monoclinic ordered Ge0.5Si0.5Se2 in P21, #4 by r2SCAN+D4 -> density 4.18 g/cm³, energy above competing phases 4 meV/atom
H8Si9C4O15F6 in P1 by r2SCAN meta-GGA -> density 1.99 g/cm³, energy above competing phases 21 meV/atom, cohesive energy 5.58 eV/atom
CsIn2SbTe2 in P-4m2 by r2SCAN+rVV10 -> density 5.36 g/cm³, energy above competing phases 30 meV/atom, cohesive energy 2.96 eV/atom
Ti5Ta2Si2N10 in P-3m1 by r2SCAN meta-GGA -> density 6.89 g/cm³, energy above competing phases 65 meV/atom, cohesive energy 6.66 eV/atom, states at Fermi level 0.24 per eV per atom
OsIr3Pt4Si4 in P-43m by OFR2 -> density 15.43 g/cm³, states at Fermi level 0.41 per eV per atom
orthorhombic Li3Sr2CuSi2O8 in P21212, #18 by r2SCAN meta-GGA -> density 4.05 g/cm³, energy above competing phases 51 meV/atom, cohesive energy 5.45 eV/atom
cubic In2GaO4 in Fd-3m, #227 by r2SCAN meta-GGA -> density 6.65 g/cm³, energy above competing phases 212 meV/atom, cohesive energy 4.35 eV/atom, states at Fermi level 0.19 per eV per atom
orthorhombic SrNb2Se4 in Cmm2, #35 by r2SCAN+rVV10 -> density 5.88 g/cm³, energy above competing phases 24 meV/atom, cohesive energy 5.16 eV/atom
rhombohedral PbNdMgTaO6 in R3, #146 by r2SCAN meta-GGA -> density 8.46 g/cm³
Nb3C2 in Fddd by r2SCAN meta-GGA -> density 7.66 g/cm³, energy above competing phases 21 meV/atom, cohesive energy 7.54 eV/atom, states at Fermi level 0.54 per eV per atom
hexagonal Li2Ti3Si3C in P63/mcm, #193 by r2SCAN meta-GGA -> density 3.55 g/cm³, energy above competing phases 106 meV/atom, cohesive energy 4.87 eV/atom, states at Fermi level 0.28 per eV per atom
orthorhombic AgRhTe4 in Cmcm, #63 by r2SCAN+rVV10 -> density 7.68 g/cm³, energy above competing phases 219 meV/atom, cohesive energy 3.22 eV/atom, states at Fermi level 0.54 per eV per atom
Ag4SnGe3P4H12I8Br4 in P1 by HSE06 hybrid DFT -> density 3.62 g/cm³, energy above competing phases -1 meV/atom
cubic Ag3Ga3W2O12 in Ia-3d, #230 by r2SCAN meta-GGA -> density 7.26 g/cm³, energy above competing phases 99 meV/atom, cohesive energy 5.04 eV/atom
cubic ordered Ag2ZnBr1.5Cl2.5 in P-43m, #215 by r2SCAN meta-GGA -> density 4.78 g/cm³, energy above competing phases 33 meV/atom, cohesive energy 2.61 eV/atom
wollastonite (calcium metasilicate) in P-1, #2 by r2SCAN meta-GGA -> density 2.91 g/cm³, energy above competing phases -28 meV/atom, cohesive energy 6.33 eV/atom; vs expt.: density = 2.92 g/cm³ (wollastonite (triclinic), 293 K)
monoclinic NaU2Hf4P7 in C2/m, #12 by r2SCAN meta-GGA -> density 8.59 g/cm³, energy above competing phases 6 meV/atom, cohesive energy 5.66 eV/atom, states at Fermi level 0.44 per eV per atom
Sr3SnSeS3 in Pmn21 by r2SCAN meta-GGA -> density 4.17 g/cm³, energy above competing phases 23 meV/atom, cohesive energy 4.44 eV/atom
trigonal CsHf6Zr3N12 in P-31m, #162 by r2SCAN meta-GGA -> density 6.92 g/cm³, energy above competing phases 113 meV/atom, cohesive energy 6.81 eV/atom, states at Fermi level 0.29 per eV per atom
tetragonal KU2S2F4 in I4/mmm, #139 by r2SCAN meta-GGA -> density 6.94 g/cm³, energy above competing phases -24 meV/atom, cohesive energy 5.49 eV/atom, states at Fermi level 0.62 per eV per atom
trigonal IrPt2 in P-3m1, #164, non-spin-polarized by r2SCAN meta-GGA -> density 21.61 g/cm³, cohesive energy 6.10 eV/atom, states at Fermi level 1.444 per eV per atom
orthorhombic Ag2TeO2F4 in Pbcn, #60 by r2SCAN meta-GGA -> density 5.50 g/cm³, energy above competing phases 15 meV/atom, cohesive energy 3.27 eV/atom
tetragonal La3Co4Si2B2Br in I-4m2, #119, non-spin-polarized by r2SCAN meta-GGA -> density 6.23 g/cm³, cohesive energy 5.14 eV/atom, states at Fermi level 0.55 per eV per atom
trigonal Co4Pt23 in P-31m, #162 by r2SCAN meta-GGA -> density 19.58 g/cm³, energy above competing phases 27 meV/atom, cohesive energy 5.61 eV/atom, states at Fermi level 1.06 per eV per atom
rhombohedral Hf2ZrIn2N2 in R-3m, #166 by r2SCAN meta-GGA -> density 10.11 g/cm³, energy above competing phases 134 meV/atom, cohesive energy 5.82 eV/atom, states at Fermi level 0.58 per eV per atom
cubic PaNi2Ga in Fm-3m, #225 by r2SCAN meta-GGA -> density 10.99 g/cm³, energy above competing phases 135 meV/atom, cohesive energy 4.96 eV/atom, states at Fermi level 1.05 per eV per atom
orthorhombic Ti5TaAlSnO in Pmn21, #31 by DFT (PBEsol) -> density 6.99 g/cm³, energy above competing phases 53 meV/atom, states at Fermi level 0.92 per eV per atom
trigonal Cs6Mg5RuBr18 in P-31m, #162 by r2SCAN+rVV10 -> density 4.34 g/cm³, energy above competing phases 15 meV/atom, cohesive energy 3.32 eV/atom
Rb2TiO3 in Cmce by r2SCAN meta-GGA -> density 3.71 g/cm³, energy above competing phases 6 meV/atom, cohesive energy 5.07 eV/atom
cubic Ba2MgMoO6 in Fm-3m, #225 by r2SCAN+U -> density 6.14 g/cm³, energy above competing phases -39 meV/atom
tetragonal SmCoGa5 in P4/mmm, #123 by r2SCAN meta-GGA -> density 7.62 g/cm³, energy above competing phases 6 meV/atom, states at Fermi level 0.26 per eV per atom
Zr5Ir3Au7 in Cmcm by r2SCAN meta-GGA -> density 14.67 g/cm³, energy above competing phases 8 meV/atom, cohesive energy 5.63 eV/atom, states at Fermi level 0.31 per eV per atom